DFT results

Compound; Space group; Case; Functional; Nearest-neighbor Cl-B distance (charge state -1) [angstrom]
Al7BN8; Cm; point defect Cl_i, alloy with an ordered atomic arrangement; HSE06; 1.79